First-principles data

We ran r2SCAN on the (001) epsilon-iron monosilicide surface (thickness t = 6.7 Å) (remark: doubtful) and found that its surface energy is 2.72 J/m2. When the (11-20) ordered Sc0.5Al0.5N surface (space group #160) (thickness t = 6.6 Å) is calculated with PBE, the surface energy is 1.41 J/m2. When the (001) surface of alpha-PbF2 (space group Pnma) (15.3 Å film) is calculated with LDA (remark: doubtful: it includes the strain energy of another functional's geometry), the surface energy is 0.49 J/m2. When the (111) bcc iron surface (space group #229) (thickness t = 12.2 Å) is calculated with MEAM (force field), the surface energy is 2.57 J/m2. Experiment gives Fe (δ, Im-3m) a mean surface energy of 2.22 J/m² (high temperature, near melting point). We ran PBEsol on the (001) ZrGaH3 surface (space group #63) (thickness t = 10.9 Å) (remark: doubtful: the cells may differ in a second way, such as a distortion that only some of them made, so their differences needn't come from the stated change) and found that its surface energy is 0.74 J/m2. When the (001) cubic cobalt monogermanide surface (thickness t = 6.9 Å) is calculated with PET-OMat-S (machine-learned potential), the surface energy is 1.26 J/m2. We ran PBEsol on the (100) ordered Zr0.5Ti0.5Si surface (space group #31) (thickness t = 5.6 Å) and found that its surface energy is 2.07 J/m2. When the (110) MgHfN2 surface (space group #122) (thickness t = 8.6 Å) is calculated with LAK (remark: doubtful: it includes the strain energy of another functional's geometry), the surface energy is 1.94 J/m2.